Computed values

We ran hybrid DFT (HSE06) on the boron-magnesium pair (B(Al)–Mg(Al)) in AlN (aluminium nitride) (charge +1, spin 1, about Cs symmetry, nucleus: N with 3 Al at 1.91 Å and 1 Mg at 2.35 Å, 5.21 Å from the atom with the most spin) and found that its isotropic ¹⁴N hfcc is 8.37 MHz, its dipolar hyperfine coupling T of ¹⁴N (A∥ = A_iso + 2T) is 15.8 MHz, its ¹⁴N NQCC is 5.44 MHz, its asymmetry of the EFG tensor is 0.02, its N↑ − N↓ in the atom's Voronoi cell is 0.680 electrons and its site-projected net spin of s character (PAW sphere) is 0.015 electrons.